Simulation summary

Formula  Symmetry  Case  Theory  Remark  Result
monoclinic PbK<sub>2</sub>SeTe  P2<sub>1</sub>/m, no. 11  point defect Vac<sub>Pb</sub>[0], 40-site supercell  HSE  doubtful  total magnetic moment per cell 2 μ_B
Pt5Pd2Zn  Pbam  Mn substituting for Pt (site 3 of 3), 5% Mn  HSE  doubtful  total magnetic moment per cell 11.37 μ_B
tetragonal ordered Hf<sub>0.5</sub>Zr<sub>0.5</sub>O<sub>2</sub>  I4<sub>1</sub>md, no. 109  point defect Vac<sub>Hf</sub>[0], 48-site supercell  r²SCAN  -  total magnetic moment per cell 4 μ_B; maximum local spin moment 0.786 μ_B
α-W<sub>2</sub>La<sub>2</sub>O<sub>9</sub>  -  point defect P<sub>O</sub> (site 7 of 9), 1 out of 18  LDA  -  total magnetic moment per cell 1 μ_B; maximum local spin moment 0.308 μ_B
eulytine (bismuth orthosilicate)  -  point defect Mg<sub>Si</sub>, 1 out of 6  mTASK  -  total magnetic moment per cell 2.002 μ_B; maximum local spin moment 0.148 μ_B
orthorhombic ordered GaSe<sub>0.75</sub>S<sub>0.25</sub>  Pmn2<sub>1</sub>, no. 31  point defect Vac<sub>Ga</sub>[0] (site 4 of 4), 32-site supercell  rVV10  doubtful  total magnetic moment per cell 0.423 μ_B; maximum local spin moment 0.040 μ_B
monoclinic In<sub>3</sub>PAs<sub>2</sub>  Cm, no. 8  point defect Vac<sub>In</sub>[0] (site 5 of 6), 36-site supercell  r²SCAN  doubtful: the moment doesn't fit the electron count, so bands are partly filled on this k-mesh  total magnetic moment per cell 1.498 μ_B; maximum local spin moment 0.270 μ_B
SrMnSn  P4/nmm  neutral Sn vacancy, 24-atom cell  GGA-PBEsol  doubtful  total magnetic moment per cell 0.000 μ_B
ordered Zr<sub>0.5</sub>Ti<sub>0.5</sub>I<sub>2</sub>  -  point defect Ta<sub>Zr</sub> in a sheet, 1 out of 6  HSE  -  total magnetic moment per cell 1 μ_B; maximum local spin moment 1.321 μ_B
tetragonal Sn<sub>2</sub>PtFeNb<sub>2</sub>  I-42d, no. 122  point defect Nb<sub>Fe</sub>[0], 24-site supercell  r2SCAN+rVV10  -  total magnetic moment per cell 2.923 μ_B; maximum local spin moment 1.306 μ_B
rhombohedral Al<sub>2</sub>FeLaO<sub>6</sub>  R3, no. 146  point defect F<sub>O</sub> (site 1 of 2), dopant: F, 16.7%  optB88-vdW  not the ground state  total magnetic moment per cell 4 μ_B; maximum local spin moment 3.568 μ_B
trigonal CsGeO<sub>6</sub>I  P312, no. 149  point defect Li<sub>i</sub>[0], 27-site supercell  AM05  -  total magnetic moment per cell 0.927 μ_B; maximum local spin moment 0.133 μ_B
Fr2LiAlF6  P-3m1  neutral F interstitial, 30-atom cell  r²SCAN  -  total magnetic moment per cell 1 μ_B; maximum local spin moment 0.627 μ_B
monoclinic BeK<sub>2</sub>O<sub>2</sub>  P2<sub>1</sub>/c, no. 14  point defect N<sub>O</sub> (next to 1 Be), 1 out of 16  HLE16  -  total magnetic moment per cell 0.999 μ_B; maximum local spin moment 0.718 μ_B
t-zirconium(IV) oxide  -  point defect W<sub>Zr</sub>, 1 out of 8  GGA-PBEsol  -  total magnetic moment per cell 2 μ_B; maximum local spin moment 1.471 μ_B
TeO3  R-3c  Ta substituting for Te, 12.5% Ta  mBEEF  -  total magnetic moment per cell 0.999 μ_B; maximum local spin moment 0.052 μ_B
monoclinic disilver carbonate (Ag<sub>2</sub>CO<sub>3</sub>)  P2<sub>1</sub>/m, no. 11  point defect Pt<sub>Ag</sub>, 1 out of 12  r²SCAN  -  total magnetic moment per cell 1 μ_B; maximum local spin moment 0.392 μ_B
chalcopyrite silver indium disulfide  I-42d, no. 122  point defect Zr<sub>Ag</sub>, 1 out of 10  GGA-PBEsol  doubtful: the moment doesn't fit the electron count, so bands are partly filled on this k-mesh  total magnetic moment per cell 2.023 μ_B; maximum local spin moment 0.677 μ_B
post-titanite CaGe<sub>2</sub>O<sub>5</sub>  -  point defect Na<sub>Ca</sub>, 1 out of 4  MGGAC  -  total magnetic moment per cell 0.998 μ_B; maximum local spin moment 0.277 μ_B
Ca2H3Br  P-3m1  neutral Br vacancy, 54-atom cell  TASK  -  total magnetic moment per cell 1 μ_B; maximum local spin moment 0.018 μ_B
triclinic CuMg<sub>2</sub>TeO<sub>6</sub>  P1, no. 1  point defect Vac<sub>Mg</sub>[0] (6-fold site), 30-site supercell  r²SCAN  doubtful  total magnetic moment per cell 3 μ_B
monoclinic Al<sub>2</sub>GaIn<sub>3</sub>P<sub>6</sub>  Pm, no. 6  point defect Vac<sub>P</sub>[0] (site 2 of 6), 24-site supercell  WC  doubtful  total magnetic moment per cell 0.354 μ_B; maximum local spin moment 0.072 μ_B
NaSr4B3N6  Im-3m  neutral B interstitial, 28-atom cell  r²SCAN  -  total magnetic moment per cell 1 μ_B; maximum local spin moment 0.083 μ_B
rhombohedral Cd<sub>7</sub>S<sub>2</sub>Te<sub>5</sub>  R3m, no. 160  point defect Vac<sub>Cd</sub>[0] (site 3 of 7), 42-site supercell  GGA-PBEsol  doubtful  total magnetic moment per cell 0.375 μ_B; maximum local spin moment 0.064 μ_B
orthorhombic magnesium orthovanadate (Mg<sub>3</sub>V<sub>2</sub>O<sub>8</sub>)  Cmce, no. 64  point defect Ti<sub>Mg</sub> (site 2 of 2), 1 out of 6  GGA-PBEsol  -  total magnetic moment per cell 2 μ_B; maximum local spin moment 0.493 μ_B
Na2ZnSn2S6  Fdd2  Sb substituting for Sn, 1 in 8  GGA-PBEsol  doubtful  total magnetic moment per cell 0.499 μ_B; maximum local spin moment 0.130 μ_B
orthorhombic ZnSiN2  Pna21  Ru substituting for Zn, 12.5% Ru  GGA-PBEsol  -  total magnetic moment per cell 2 μ_B; maximum local spin moment 1.092 μ_B
hexagonal Al<sub>5</sub>Mn  P-62m, no. 189  point defect O<sub>i</sub>[0], 36-site supercell  BEEF-vdW  doubtful: the moment doesn't fit the electron count, so bands are partly filled on this k-mesh  total magnetic moment per cell 0.741 μ_B; maximum local spin moment 1.198 μ_B
Cs2ZnSi  No. 63  neutral copper at an interstitial site, 32-atom simulation cell  r²SCAN  -  total magnetic moment per cell 1 μ_B; maximum local spin moment 0.093 μ_B
monoclinic wolframite scandium orthoniobate  -  point defect Ni<sub>Sc</sub>, 1 out of 4  GGA-PBEsol  -  total magnetic moment per cell 1 μ_B; maximum local spin moment 0.736 μ_B
tetragonal SnZnCdSe<sub>4</sub>  I-4, no. 82  point defect Sb<sub>Sn</sub>, 1 out of 5  TASK  -  total magnetic moment per cell 0.984 μ_B; maximum local spin moment 0.142 μ_B
trigonal thallium aluminum molybdate (TlAlMo<sub>2</sub>O<sub>8</sub>)  P-3m1, no. 164  point defect Vac<sub>Mo</sub>[0], 36-site supercell  OFR2  -  total magnetic moment per cell 6 μ_B; maximum local spin moment 1.603 μ_B